{"compound": "calcium silver fluoride (Ca3Ag2F8)", "space_group": "P2/m", "method": "HSE06 hybrid DFT", "volume per atom [Å^3/atom]": 18.7}
{"compound": "ordered Ga0.2Al0.8N(100)", "space_group": "I-4", "system": "7.0 Å film", "method": "rev-vdW-DF2", "remark": "doubtful: it includes the strain energy of another functional's geometry", "surface formation energy [J/m²]": 4.22}
{"compound": "In2Ga4Te3S3", "system": "sheet", "method": "DFT (PBEsol)", "remark": "doubtful", "electron affinity χ [eV]": 4.17}
{"compound": "hafnium niobium sulfide (Hf4NbS10)", "space_group": "C2/m", "system": "P_{S} (site 3 of 5), 1 in 30", "method": "r2SCAN+D3(BJ)-ATM", "remark": "doubtful: the cells may differ in a second way, such as a distortion that only some of them made, so their differences needn't come from the stated change", "N(E) within ~0.4 eV of EF [states/eV per atom]": 0.125}
{"compound": "yttrium nickel aluminum germanide (Y3NiAl3Ge2)", "space_group": "P-62m", "system": "(10-10) surface, 11.9 Å film", "method": "HSE12s", "remark": "doubtful: it includes the strain energy of another functional's geometry", "surface formation energy [J/m²]": 1.15}
{"compound": "CaPdSeO6(11-20)", "space_group": "P312", "system": "10.0 Å film", "method": "HISS", "calculated smallest direct gap [eV]": 2.802}
{"compound": "MnPbTeO6", "space_group": "P312", "system": "neutral F_{i}, 27-atom cell, from the pure elements", "method": "r2SCAN+rVV10", "remark": "not the ground state", "defect formation energy [eV]": 0.14}
{"compound": "InGeBr3(10-10)", "space_group": "R-3", "system": "8.4 Å film", "method": "HSE06 hybrid DFT", "electron affinity χ [eV]": 3.08}